Crystal, System, Functional, Ionization potential [eV]
BaPdTe, "thin film exposing the (110) face, approximately 11 Å thick, indexed in the unit cell of the ordered structure", HSE06, 3.72